DFT results

compound  space group  system  functional  remark  result  observed
ZnCaSi3  I4mm  -  DFT (PBEsol)  -  energy of formation -0.19 eV/atom  -
Ga3ZnY2  P3m1  -  r2SCAN meta-GGA  -  phonon-limited resistivity at 300 K 87.4 μΩ cm  -
beta-Nb2N  -  -  HSE06 hybrid DFT  -  density of states within about 0.2 eV of the Fermi level 0.297 states/eV per atom  -
AlZnCl4  P-1  -  HSE06+D3(BJ)  -  computed band gap 4.48 eV  -
ZrBaSi2O7  C2  using the SrZrSi2O7 cell parameters  r2SCAN meta-GGA  -  lowest optical phonon at the zone centre (negative if imaginary) -33.53 cm⁻¹; mean electronic relative permittivity 3.327; long-wavelength refractive index (mean over directions) 1.824  -
WTiAl10  P312  -  DFT (PBEsol)  -  bulk modulus 114 GPa  -
Ga3MgCa  I-4m2  -  HSE06 hybrid DFT  without LO-TO splitting  top optical phonon 259 cm-1  -
YAuOS  R-3m  -  HSE06 hybrid DFT  doubtful  computed smallest direct gap 0.607 eV  -
Cu3AsS4  I-42m  -  r2SCAN meta-GGA  -  lattice constant a 5.258 Å; lattice constant c 10.48 Å; density 4.512 g/cm³; mean distance to the nearest neighbour 2.268 Å; shortest distance from Cu to its first shell of neighbours 2.270 Å; longest distance from Cu to its first shell of neighbours 2.298 Å  a = 5.289, c = 10.44 Å (luzonite), density 4.4 g/cm³ (luzonite, specific gravity of mineral)
CrRb2F5  P4/mmm  +4.5% equibiaxial strain in (001)  DFT (PBEsol)  -  net moment 0.00 μB/atom  -
AlNi2  Cmc21  under an applied pressure of 2.5 GPa  DFT (PBEsol)  -  volume 11.4 Å³/atom  -
RhNi3Ta2  R-3m  -  vdW-DF-C09  -  energy of formation -0.30 eV/atom  -
Sn3HfS6Se2  C2/m  -  rev-vdW-DF2  -  computed smallest direct gap 0.190 eV  -
RhFeBaP2  I-4m2  -  HSE06 hybrid DFT  -  bulk modulus 99 GPa  -
SnTiS4  P3m1  -3% (0001) biaxial strain, out-of-plane dimension fixed  HSE06+D3(BJ)  -  computed smallest direct gap 1.272 eV  -
LiAlSiSe4  I-4  -  DFT (PBEsol)  without LO-TO splitting  top optical phonon 414 cm-1  -